DFT results

r2SCAN meta-GGA predicts that a (131)-oriented surface of Ta₂Ti₄C₅ (C2/m) has a workfunction of 3.86 eV. r2SCAN meta-GGA gives a (001)-oriented surface of Pd₇Mn₂I (I4/mmm) a workfunction of 4.57 eV. r²SCAN+rVV10 predicts that a (-111)-oriented surface of Bi₈Rh₅ (P-1) has a workfunction of 4.03 eV. r2SCAN meta-GGA predicts that the (10-11) surface of Ta4NbRe5 (R-3m) has a workfunction of 3.95 eV.